Computed values

formula & symmetry & theory & result \\
\hline
half-Heusler ZrPdGe & F-43m & HSE06 & calculated E$_{gap}$ 0.89 eV \\
monoclinic MgZnGeSe$_2$S$_2$ & C2 & PBEsol & bulk modulus B$_0$ 39 GPa \\